Computed values

Calculations on the (100) surface of HfNi2B2 (space group I4/mmm) (10.2 Å film) with HSE06 yield an electronic density of states near the Fermi level (within about 0.2 eV) of 0.513 states/eV per atom. With HISS, we obtain for a (110)-oriented slab of CaZnIn4 (ca. 13 Å thick, in the ordered crystal's own setting) a computed VBM–CBM gap of 0.00 eV. Calculations on a neutral Si interstitial in Sn4Ge3Si5 (space group Pm) (24-atom cell) with HISS yield a computed max. energy gap near E_F of 0.207 eV and a computed highest occupied to lowest unoccupied eigenvalue gap of 0.207 eV. With rev-vdW-DF2, we obtain for tetragonal Ni5AlSe2 (space group I4/mmm, #139) an electronic density of states near the Fermi level (within about 0.4 eV) of 0.579 states/eV per atom. With PBEsol0, we obtain for a neutral sulfur vacancy (site 2 of 6) in monoclinic MgCd4HgS6 (space group Cm, #8) (36-atom simulation cell) a computed max. energy gap near E_F of 2.683 eV and a computed highest occupied to lowest unoccupied eigenvalue gap of 2.683 eV. With HSE06, we obtain for the (010) surface of Ta11Nb (space group Cmmm) (20.9 Å film) (remark: doubtful: it includes the strain energy of another functional's geometry) a surface energy γ of 2.62 J/m^2. With PBEsol+DMFT, we obtain for S substituting for Br (5-fold site) in K2NiBr5 (space group P4/mmm) (1 in 20) (remark: doubtful: the result may owe much to the strain of another method's geometry) a largest local d moment surviving at long times in the paramagnet of 1.449 μ_B and a maximum equal-time d-shell moment of 1.681 μ_B. With r²SCAN+rVV10, we obtain for the (010) surface of Sr3Au4Al2 (space group C2/m) (9.1 Å film) an electronic density of states near the Fermi level (within about 0.2 eV) of 0.506 states/eV per atom.